Calculated properties

We ran r2SCAN on Ba2(TeO2)(TeO3) (space group Pm, No. 6) (remark: signs depend on the cell's orientation) and found that its d31 is -0.2 pC/N, its d32 is 1.0 pC/N, its d33 is 2.9 pC/N and its d35 is -3.5 pC/N.
We ran HSE06 + spin-orbit coupling on holes in defect chalcopyrite HgGa2Se4 and found that its S at carrier concentration 1e+18 cm⁻³ and T = 300 K is 412 μV/K, its S at carrier concentration 1e+19 cm⁻³ and T = 300 K is 235 μV/K, its S at carrier concentration 1e+20 cm⁻³ and T = 300 K is 129 μV/K and its S at carrier concentration 1e+21 cm⁻³ and T = 300 K is 61 μV/K.
We ran HSE06 + spin-orbit coupling on CB electrons in Zn4OS3 (space group P-43m, No. 215) and found that its S at carrier concentration 1e+18 cm⁻³ and T = 900 K is -447 μV/K, its S at carrier concentration 1e+19 cm⁻³ and T = 900 K is -254 μV/K and its S at carrier concentration 1e+20 cm⁻³ and T = 900 K is -99 μV/K.
When holes in ordered AgTe0.5S1.5 (space group Cc, No. 9) is calculated with HSE06 + spin-orbit coupling, the S at carrier concentration 1e+18 cm⁻³ and T = 900 K is 774 μV/K, the S at carrier concentration 1e+19 cm⁻³ and T = 900 K is 575 μV/K, the S at carrier concentration 1e+20 cm⁻³ and T = 900 K is 378 μV/K and the S at carrier concentration 1e+21 cm⁻³ and T = 900 K is 192 μV/K.
When PtSe2 (space group R-3m, No. 166) (for T = 600 K) is calculated with r²SCAN+rVV10, the lattice thermal conductivity along the a axis is 40 W/(m·K), the lattice contribution to the b-axis thermal conductivity is 40 W/(m·K) and the lattice thermal conductivity κ_l in the c direction is 1.1 W/(m·K).
When Ba2MnHfSe5 (space group Cmc2_1, No. 36) (for T = 300 K) is calculated with r²SCAN+rVV10, the cutoff frequency for 50% of the phonon heat transport is 30 cm-1 and the cutoff frequency for 90% of the phonon heat transport is 85 cm-1.
When electrons in CdGeN2 (space group Pna21) is calculated with r²SCAN + spin-orbit coupling, the S at carrier concentration 1e+18 cm⁻³ and T = 300 K is -257 μV/K, the S at carrier concentration 1e+19 cm⁻³ and T = 300 K is -96 μV/K and the S at carrier concentration 1e+20 cm⁻³ and T = 300 K is -26 μV/K.
When Ba2MnZn2As2O2 (space group I4/mmm) is calculated with r2SCAN, the square root of the c-axis mean-square displacement (MSD) of Ba at 298 K is 0.097 Å, the Ba RMS displacement ⊥ c at 298 K is 0.088 Å, the square root of the c-axis mean-square displacement (MSD) of Mn at 298 K is 0.147 Å, the Mn RMS displacement ⊥ c at 298 K is 0.074 Å, the square root of the c-axis mean-square displacement (MSD) of Zn at 298 K is 0.110 Å and the Zn RMS displacement ⊥ c at 298 K is 0.103 Å.
We ran HSE06 + spin-orbit coupling on holes in BTe (space group R-3m, No. 166) and found that its (S²σ/τ)_max at T = 300 K is 8.8 ×10¹⁰ W/(m K² s), its (S²σ/τ)_max at T = 600 K is 20 ×10¹⁰ W/(m K² s) and its (S²σ/τ)_max at T = 900 K is 30 ×10¹⁰ W/(m K² s).
When electrons in Pb4Zr3TiO12 (space group P1) is calculated with r²SCAN + spin-orbit coupling, the (S²σ/τ)_max at T = 300 K is 12 ×10¹⁰ W/(m K² s), the (S²σ/τ)_max at T = 600 K is 22 ×10¹⁰ W/(m K² s) and the (S²σ/τ)_max at T = 900 K is 26 ×10¹⁰ W/(m K² s).
When Cu3Mg(OH)6Cl2 (space group P-3m1, No. 164) is calculated with r²SCAN+rVV10, the square root of the c-axis mean-square displacement (MSD) of Cu at 298 K is 0.117 Å, the Cu RMS displacement ⊥ c at 298 K is 0.083 Å, the square root of the c-axis mean-square displacement (MSD) of Mg at 298 K is 0.115 Å, the Mg RMS displacement ⊥ c at 298 K is 0.081 Å, the square root of the c-axis mean-square displacement (MSD) of O at 298 K is 0.103 Å and the O RMS displacement ⊥ c at 298 K is 0.090 Å.
We ran r2SCAN on Ba3ZnON2 (space group P4/mmm, No. 123) and found that its average ion-clamped dielectric constant is 5.84.
When Heusler ScPd2Sn (space group Fm-3m) is calculated with r2SCAN, the position of the strongest Raman peak is 73 cm-1.
When NbOI3 (space group C2) is calculated with r²SCAN+rVV10, the highest lattice vibrational frequency is 855 cm-1, the maximum ω_LO(Γ) is 727 cm-1, the phonon band centre is 173 cm-1, the Debye temperature from the first moment of the phonon density of states is 332 K, the maximum phonon gap width Δω_max is 257 cm-1 and the energy of zero-point lattice vibrations is 32.2 meV per atom.
We ran r²SCAN+rVV10 on LaPS4 (space group I41/acd) (at 300 K) and found that its lattice thermal conductivity along the a axis is 2.3 W/(m·K), its lattice contribution to the b-axis thermal conductivity is 2.3 W/(m·K) and its lattice thermal conductivity κ_l in the c direction is 2.4 W/(m·K).
We ran r2SCAN on ScFeGe (space group P-62m, No. 189) (remark: without LO-TO splitting) and found that its ω_max(Γ) is 296 cm-1.
When tetragonal LaBiOS2 is calculated with r²SCAN+rVV10, the bulk modulus B is 64 GPa.
We ran r²SCAN + spin-orbit coupling on holes in Tl2SnO3 (space group Pnma) and found that its (S²σ/τ)_max at T = 300 K is 17 ×10¹⁰ W/(m K² s), its (S²σ/τ)_max at T = 600 K is 24 ×10¹⁰ W/(m K² s) and its (S²σ/τ)_max at T = 900 K is 29 ×10¹⁰ W/(m K² s).
We ran r2SCAN on MnSe (space group P63mc) (at 300 K) and found that its lattice thermal conductivity along the a axis is 8.8 W/(m·K), its lattice contribution to the b-axis thermal conductivity is 8.8 W/(m·K) and its lattice thermal conductivity κ_l in the c direction is 10 W/(m·K).
We ran r²SCAN + spin-orbit coupling on CB electrons in swedenborgite (NaBe4SbO7) and found that its (S²σ/τ)_max at T = 300 K is 6.8 ×10¹⁰ W/(m K² s), its (S²σ/τ)_max at T = 600 K is 20 ×10¹⁰ W/(m K² s) and its (S²σ/τ)_max at T = 900 K is 32 ×10¹⁰ W/(m K² s).
When BiSc3S6 (space group P2_1/m, No. 11) is calculated with r²SCAN + spin-orbit coupling, the intrinsic electrical conductivity divided by the relaxation time at 900 K is 0.00040 ×10¹⁸ per Ω m s.
When Bi3W2SbO12 (space group P1, No. 1) is calculated with r2SCAN (remark: signs depend on the cell's orientation), the piezoelectric polarisation per unit strain, e11 is 0.05 C m⁻², the piezoelectric polarisation per unit strain, e12 is -0.34 C m⁻², the piezoelectric polarisation per unit strain, e13 is 0.33 C m⁻², the piezoelectric polarisation per unit strain, e14 is -0.16 C m⁻², the piezoelectric polarisation per unit strain, e15 is -0.14 C m⁻² and the piezoelectric polarisation per unit strain, e16 is -3.14 C m⁻².
When electrons in C16H11Cl4CsO6 (space group P-1) is calculated with r²SCAN + spin-orbit coupling, the S at carrier concentration 1e+18 cm⁻³ and T = 300 K is -651 μV/K, the S at carrier concentration 1e+19 cm⁻³ and T = 300 K is -453 μV/K, the S at carrier concentration 1e+20 cm⁻³ and T = 300 K is -258 μV/K and the S at carrier concentration 1e+21 cm⁻³ and T = 300 K is -92 μV/K.
When K2PtSe2 (space group Immm, No. 71) (for T = 300 K) is calculated with r²SCAN+rVV10, the median speed of heat-carrying phonons along the highest-κ direction is 2.3 km/s and the median lifetime of heat-carrying phonons along the direction of highest thermal conductivity is 8.3 ps.